N12-SX predicts that the (100) surface of AsCdCs₂H [P2₁/m] (21.7 Å thin film) has a computed Eg^dir of 1.378 eV.